Computed values

Ag0.125Cu0.875GaS2 in No. 122, chemically disordered alloy; HSE06 hybrid DFT; theoretical bandgap energy 2.11 eV